Calculated properties

Formula	Symmetry	System	Method	Remark	Result
monoclinic (P21/c) Hf0.75Zr0.25O2 with Ca on 3.12% of the cation sites and compensating vacancies on 1.56% of the O sites	-	stress-free, one quasi-random Hf23Zr8CaO63 cell	r2SCAN+rVV10	not checked against measurements	BH 189 GPa; G_VRH 97 GPa
SiHCl3 adsorbed on bare Pd(111)	-	coverage 0.95 per nm², intact	vdW-DF2	the same calculation in r2SCAN+rVV10 missed its lab check; at best metastable, as a reacted form is lower in r2SCAN+rVV10	Ead (negative values indicate attraction to the surface) -0.49 eV
elementary step Rh(acac)3* → Rh(acac)2* + acac* on Rh(111) with 1.3 acac nm⁻² preadsorbed	-	1.57 nm² cell, acac: acetylacetonate	optB88-vdW//rev-vdW-DF2	the same calculation in rev-vdW-DF2 missed its lab check on clean surfaces' barriers; any barrier to entering the layer is left out; DFT didn't follow the whole path; further bonds break past the saddle	transition-state energy referenced to the vapor-phase reactant -0.20 eV
Si vacancy near the interface of a pseudomorphically strained Si layer on Si0.75Ge0.25(001)	-	interface 1, 2.1 Å into Si0.75Ge0.25, 4×Si coordination	hybrid DFT (HSE06)	one site in one model; a nearby site is lower; a lower state of another sort isn't counted; this method missed its lab check; includes rebonding	vertical CTL from q = -1 to q = -2 with respect to the Si0.75Ge0.25 VBM 1.00 eV; E(q = -2, geometry of q = -1) − E(q = -2, relaxed geometry) 0.39 eV; vertical CTL from q = -2 to q = -1 with respect to the Si0.75Ge0.25 VBM 0.49 eV; E(q = -1, geometry of q = -2) − E(q = -1, relaxed geometry) 0.12 eV; configuration coordinate displacement ΔQ for the -1/-2 transition 7.3 amu^½ Å
an O vacancy with added 2 H near the interface of amorphous HfO2 on amorphous SiO2	-	5.5 Å into the amorphous SiO2 from interface 1	hybrid DFT (HSE06)	one site in one model; this method missed its lab check	Fermi contact coupling of 29Si at the atom carrying the most spin, charge state +1 -1024.1 MHz
Ni	Fm-3m	S at a vacancy trap site, FM state, S 12-fold coordinated to Ni	RPBE	-	net Bader charge of sulfur -0.59 e; QTAIM atomic basin volume of S 14.2 Å^3; atomic magnetic moment of sulfur 0.05 μ_B; net magnetic moment change vs. the perfect lattice -2.1 μ_B
clean c-TaN(100) with a distorted structure	-	surface Ta atom (bonded to 5 N, and to O of the adsorbate; 0.5 Å below the adsorbate-free surface's top heavy atom; one of 4 alike) beside intact adsorbed Ti(OiPr)4, θ = 0.65 nm⁻²	PBEsol ΔSCF on r2SCAN+rVV10 geometries	its lab check passed, but had no case like this; the thin slab distorts; the surface is metastable, as it has a lower form; the slab is probably too thin, so it may be 0.4 eV off	Ta 4f7/2 BE shift from the substrate signal -0.10 eV
a free-standing (101) film of 6 cation layers cut from tetragonal (P42/nmc) HfO2	-	indexed on a 3.6 × 3.6 × 5.2 Å cell, with 2 H2O taken up on each face, doped with 1 Ti for Hf per 45 Å² cell, dopants in the middle layers	r2SCAN on r2SCAN+rVV10 geometries	not checked against measurements	E_sol (from rutile TiO2, releasing m-HfO2) 0.144 eV per Ti